r2SCAN meta-GGA run on Co3Mo2Ru3 (P-6m2), Cr_Mo center (site 2 of 2), substituted fraction x = 1/6 finished: electronic density of states near the Fermi level (within about 0.4 eV) = 0.875 states/eV per atom
r2SCAN meta-GGA run on Co2GeLa4Si3 (Cm) finished: electronic density of states near the Fermi level (within about 0.4 eV) = 0.755 states/eV per atom, ΔE_mix vs. C2/m La2CoGe2 and C2/m La2CoSi2 = 8.053 meV/atom
r2SCAN meta-GGA run on Zr3Nb2CN4 (Cm), neutral Zr vacancy (site 2 of 3), 30-atom cell finished: electronic density of states near the Fermi level (within about 0.4 eV) = 0.277 states/eV per atom
GGA-PBEsol run on Hf2N4NbV (Cm) finished: electronic density of states near the Fermi level (within about 0.4 eV) = 0.297 states/eV per atom
GGA-PBEsol run on Ir6Ta7 (R-3m) finished: electronic density of states near the Fermi level (within about 0.4 eV) = 0.813 states/eV per atom, Hill shear modulus = 134.8 GPa, modulus of elasticity (Hill average) = 349.9 GPa, C11 = 506.9 GPa, C12 = 183.6 GPa, C13 = 173.4 GPa
HSE06 hybrid DFT run on VGa2O4 (Imma), Mo substituting for V, 1 in 4 finished: electronic density of states near the Fermi level (within about 0.4 eV) = 0.052 states/eV per atom, total magnetization of the cell = 0.026 μB, largest atomic spin magnetic moment = 2.345 μB
HISS run on TaIrCo (P63/mmc), Nb substituting for Ta, 16.7% Nb finished: electronic density of states near the Fermi level (within about 0.4 eV) = 0.450 states/eV per atom
GGA-PBEsol run on Ba5BiGe2 (I4/mcm), neutral Ge_i center, 32 atoms per supercell finished: electronic density of states near the Fermi level (within about 0.4 eV) = 0.543 states/eV per atom
r2SCAN meta-GGA run on MoNi7 (Fm-3m), Pb substituting for Mo, 1 in 4 finished: electronic density of states near the Fermi level (within about 0.4 eV) = 1.082 states/eV per atom, spin polarization ratio near the Fermi energy = -41.11 %, largest atomic spin magnetic moment = 0.975 μB
r2SCAN meta-GGA run on Ca2VIr3 (P63/mmc), Ti substituting for V, 1 in 6 finished: electronic density of states near the Fermi level (within about 0.4 eV) = 0.681 states/eV per atom
HISS run on Y8AuGe5 (I-4), As substituting for Ge (site 1 of 2), 1 in 10 finished: electronic density of states near the Fermi level (within about 0.4 eV) = 0.393 states/eV per atom
r2SCAN meta-GGA run on Y2Nb2C3 (P-1), neutral Y-on-Nb antisite, 35-atom cell finished: electronic density of states near the Fermi level (within about 0.4 eV) = 0.410 states/eV per atom
r2SCAN meta-GGA run on AuNi3Sb8 (R-3) finished: electronic density of states near the Fermi level (within about 0.4 eV) = 0.346 states/eV per atom
HSE06 hybrid DFT run on Zr3Ni2Si4 (C2/m), Nb substituting for Zr (13-fold site), 1 in 9 finished: electronic density of states near the Fermi level (within about 0.4 eV) = 0.298 states/eV per atom
DFT-LDA run on MoTa2W4 (R-3m), Re_W center (next to 3 Mo, 4 Ta and 7 W), substituted fraction x = 1/16 finished: electronic density of states near the Fermi level (within about 0.4 eV) = 0.412 states/eV per atom
HSE06 hybrid DFT run on Nb2W3Mo2 (R-3m), neutral W vacancy (next to 1 Mo, 3 Nb and 4 W), 28-atom cell finished: electronic density of states near the Fermi level (within about 0.4 eV) = 0.495 states/eV per atom